Computed values

amorphous InGaZnO₄, Ga atom (bonded to 5 O; 3.60 Å from the defect) at an O vacancy (charge 0; the missing O was bonded to 2 In, 1 Ga and 1 Zn; nearest metals In at 2.1 Å, Zn at 2.2 Å, In at 2.3 Å, Ga at 2.4 Å and Zn at 3.3 Å) by LAK on r²SCAN geometries (remark: such values missed their lab check; a learned potential made the glass) -> ⁷¹Ga QCC (C_Q) -16.4 MHz